monoclinic HfO2 [P21/c], Ba incorporated on the Hf sublattice complexed with an O monovacancy, net charge 0, at the O lattice position having 3 Hf atoms 2.04 to 2.14 Å away; r2SCAN (remark: such values missed their lab check); ΔE_B(O 1s) w.r.t. perfect bulk (initial-state approx., 1 atom, 2.5 Å from defect center): -0.42 eV; ΔE_B(O 1s) w.r.t. perfect bulk (initial-state approx., 1 atom, 2.6 Å from defect center): 0.42 eV; ΔE_B(O 1s) w.r.t. perfect bulk (initial-state approx., 1 atom, 2.7 Å from defect center): -0.74 eV; O 1s BE(defective) − BE(pristine), initial state only, 2-atom mean for the lower-valued of 2 kinds of site at 2.8 Å from the defect centre: -0.42 eV; O 1s BE shift vs. defect-free bulk in the initial-state approximation (single atom 2.8 Å from the defect centre, higher-valued of 2 environments at this distance): 0.62 eV; ΔE_B(O 1s) w.r.t. perfect bulk (initial-state approx., 1 atom, 2.9 Å from defect center): 0.37 eV
HfZrO4 [Pc], Y incorporated on the Zr sublattice complexed with the H interstitial, ferroelectric orthorhombic phase with alternating (001) planes of Hf and Zr, q = -2; r2SCAN (remark: such values missed their lab check); ΔE_B(O 1s) w.r.t. perfect bulk (initial-state approx., 1 atom, 5.0 Å from defect center): -0.40 eV
monoclinic ZrO2 [P21/c], La incorporated on the Zr sublattice complexed with Y incorporated on the Zr sublattice, charge state 0; r2SCAN (remark: such values missed their lab check); O 1s binding energy shift from the defect-free crystal in the initial-state approximation, for one atom 5.1 Å from the defect centre (lower value of 2 site types at this distance): -0.22 eV; O 1s BE shift vs. defect-free bulk in the initial-state approximation (single atom 5.1 Å from the defect centre, higher-valued of 2 environments at this distance): 0.32 eV